Calculated properties

sodium copper fluoride (NaCu₃F₇) (C2/c, monoclinic)
functional: r²SCAN
electron band mass: 5.90 m_e

ordered Zr₀.₅Ti₁.₅Rh (P4mm, tetragonal)
functional: r²SCAN
average interband ε₂ between 800 and 2500 nm: 47

lead cadmium bromide (PbCd₂Br₆) (C2/m, monoclinic)
functional: r2SCAN+rVV10
shortest Cd–Br distance: 2.77 Å
shortest Pb–Br distance: 3.01 Å

Sr-Au-Ga compound Sr₂Au₇Ga₂ (C2/m, monoclinic)
functional: r²SCAN
free-carrier plasma energy without interband screening: 4.96 eV
lowest of the three principal unscreened plasma energies: 3.27 eV
Q_LSP (−ε′/ε″) at 633 nm: 1.0
percentage of solar radiation absorbed by an opaque slab: 30 %
fraction of daylight transmitted by a 10-nm-thick film: 39 %
width of the hyperbolic region: 0.00 eV

CsRb2UO4 (C2/m)
functional: r2SCAN+U
hull distance: 0.0 meV atom⁻¹
density ρ: 6.00 g cm⁻³

Pd2CuSn (Fm-3m)
functional: r²SCAN
σ_abs/V for a small spherical nanoparticle in water at λ = 400–700 nm: 35 μm²/μm³
σ_abs/V for a small spherical nanoparticle in water at λ = 700–1350 nm: 3.4 μm²/μm³

calcium palladium arsenide (Ca₃Pd₇As₄) (C2/m, monoclinic)
functional: r²SCAN
cell volume per atom: 18.1 A^3/atom

Rh-Pt-In compound RhPtIn₂ (P4/mmm, tetragonal)
functional: r²SCAN
mean Bader basin volume V_Bader of Rh: 17.9 Å^3
mean Bader basin volume V_Bader of Pt: 20.6 Å^3
mean Bader basin volume V_Bader of In: 14.8 Å^3

C49 ZrSi₂
functional: r²SCAN
σ_abs/V for a small spherical nanoparticle in water at λ = 400–700 nm: 9.8 μm²/μm³
σ_abs/V for a small spherical nanoparticle in water at λ = 700–1350 nm: 4.1 μm²/μm³

Ba-Pd-Pt-Bi compound Ba₂PdPtBi₄ (Amm2, orthorhombic)
functional: r2SCAN+rVV10
G: 20.1 GPa
E-modulus: 54.0 GPa
Poisson ratio: 0.34
density ρ: 9.60 g cm⁻³
K: 56.0 GPa
universal anisotropy index A^U: 0.09

lanthanum rhodium gold germanide (La₂Rh₄AuGe₃) (P4̄m2, tetragonal)
functional: r²SCAN
perceptual lightness L*: 77
colour parameter a*: 0.00
CIELAB b* (+ yellow, − blue): 2
chroma C*: 2

(NH₄)₂HgCl₄·H₂O (Pbam, orthorhombic)
functional: r2SCAN+rVV10
hull distance: 0.0 meV atom⁻¹
cohesive energy: 3.11 eV atom⁻¹
density ρ: 3.01 g cm⁻³
formation energy per atom including spin-orbit coupling: -0.788 eV atom⁻¹